Within r²SCAN+rVV10, Cs2Au2ZrTe4 in C222 is found to have a distance to the next valence band of 0.19 eV.